We ran r2SCAN meta-GGA on the thallium gallium oxide TlGaO₂ (#155) and found that its ΔEf is -1.57 eV per atom.
When Na6Ba3Zr26N39 (P3) is calculated with r2SCAN meta-GGA, the energy above the convex hull of competing phases is 31 meV/atom and the cohesion energy is 6.32 eV per atom.
We ran r2SCAN meta-GGA on Hf₂SiAs₃ (#115) and found that its ΔEf is -0.80 eV per atom.
We ran r2SCAN meta-GGA on Ba₉As₂Se₆ (#12) and found that its ΔEf is -2.06 eV per atom.
When the lanthanum hafnium antimonide LaHfSb (#139) is calculated with r2SCAN meta-GGA, the magnetic moment per atom is 0.00 Bohr magnetons per atom.
When the (100) Ho₂O₂Te surface (#139) (against: TiO2) is calculated with r²SCAN+rVV10 (remark: 4f levels left out), the semilocal ionization energy is 4.14 eV and the electron affinity Eea calculated with a semilocal XC functional is 2.79 eV.
When the indium tungsten nitride In₄W₆N₉ (#189) is calculated with r²SCAN+rVV10, the elongation of the Wulff polyhedron is 1, the flatness of the equilibrium crystal habit is 6.11, the area fraction of the dominant facet family in the Wulff shape is 76 %, the weighted surface energy γ̄ (Wulff shape) is 0.63 J/m² and the formation energy at a particle size of 5 nm is -0.272 eV per atom.
We ran r2SCAN meta-GGA on Zr₃₀Ag₅In₁₂Ga intermetallic (#97) and found that its highest magnetic moment on any atom is 0.52 μB, its saturation magnetisation μ_0M_s is 0.22 T, its absolute spin polarisation at the Fermi level is 23 % and its energy of the lowest non-ferromagnetic order relative to the ferromagnetic state is 9 meV per magnetic atom.